Computed values

- MgIrGe [P4/nmm]: MACE-MPA-0 (machine-learned potential) (remark: without LO-TO splitting) highest zone-center phonon 290 cm-1
- tetragonal CdPd20Zn3 [I4/mmm]: r2SCAN formation energy -0.18 eV/atom
- monoclinic FeMg4Pd4Pt5 [Cc], dopants on mutually distant sites: HISS density of states within about 0.4 eV of the Fermi level 0.296 states/eV per atom, spin polarisation near the Fermi level -6.58 %, net spin moment of the cell 7.977 μB, largest spin moment on one atom 3.616 μB
- stannite Cu2CdSnSe4 [I-42m], Si substituting for Sn, 12.5% Si: PBEsol0 (remark: doubtful: differences from other cells or methods may come from unequal k-meshes, smearings or other settings) theoretical widest gap near the Fermi level 1.474 eV, theoretical gap between filled and empty levels 1.474 eV [experiment: undoped Cu2CdSnSe4 (I-42m): band gap 0.9 eV]
- monoclinic AsSbSe2Y4 [P2/m], tin atom occupying an antimony lattice site, 1/4 substitution: HSE06 substitution energy 0.92 eV
- rhombohedral CaSSeSr [R3m], neutral selenium-site vacancy, supercell of 28 atoms: HSE06 theoretical widest gap near the Fermi level 2.310 eV, theoretical gap between filled and empty levels 0.710 eV
- orthorhombic Ca2CoN2Ni [Pmmm], neutral helium in an interstitial position, supercell of 24 atoms: EV93 spin polarisation near the Fermi level -5.53 %, net spin moment of the cell 1.557 μB, largest spin moment on one atom 0.557 μB
- (10-10)-oriented hexagonal PdSn surface [P63/mmc], film 7.1 angstroms in thickness: r2SCAN+rVV10 work function 4.39 eV